[DFT (PBE)] BeSO4 (I-4), neutral Be vacancy, 30-atom cell: net spin magnetic moment per cell = 2 μB, largest on-site spin moment = 0.238 μB
[DFT (PBEsol)] PtPdNi₂ (Pmmm, #47), (110) facet, 8.7 Å thick film (remark: doubtful: it includes the strain energy of another functional's geometry): specific surface energy = 1.9 J m⁻²
[PW91] SnGeTe₂ (Cm, #8): theoretical energy band gap = 0.5 eV
[DFT (PBEsol)] HfTiC2 (P4/mmm), (110) surface, 8.9 Å film: specific surface energy = 1.8 J m⁻²